## unimolecular decomposition of CuFCl(g) to CuCl(g) and F(g)
B2GP-PLYP-D3(BJ)//ωB97X-D3(BJ) results
remark: not checked against measurements
bond dissociation energy at 0 K: 2.84 eV

## bare a-InGaZnO4 surface, surface Zn atom (bonded to 3 O, and to Cl of the adsorbate; 1.7 Å below the adsorbate-free surface's top heavy atom) beside intact adsorbed InCl3, areal coverage of 0.86 per square nanometer
r²SCAN on r²SCAN+rVV10 geometries results
remark: one small patch, and a learned potential made the glass
Bader charge of Zn (ground state): 1.25 e
Bader charge of Zn (with the core hole, counting its charge): 1.83 e

## nickel monosilicide (NiSi) (Pnma), free-standing 0.67 nm thick (010) film, 4 atomic layers thick, top surface covered by an ordered nitrogen overlayer at 3.5 atoms nm⁻²
RPBE on rescaled r²SCAN geometries results
remark: not checked against measurements
adsorption energy per N atom (against ½ N2, negative if bound, without zero-point energy): -0.64 eV

## amorphous SiO2 surface with OH at an areal density of 4.1 nm⁻², C atom (in C4H8O; bonded to 2 H and 2 C; C-C 1.51 to 1.52 Å) of reacted butanal (inserted into a surface Si-O bond), areal coverage of 0.69 per square nanometer
r²SCAN on r²SCAN+rVV10 geometries results
remark: one small patch, and a learned potential made the glass; the surface is metastable, as it has a lower form; other products may be lower
Bader charge of C (ground state): 0.04 e
Bader charge of C (with the core hole, counting its charge): -1.07 e
adsorbate's gain of Bader electrons with the core hole (which overstates the charge transfer): 0.17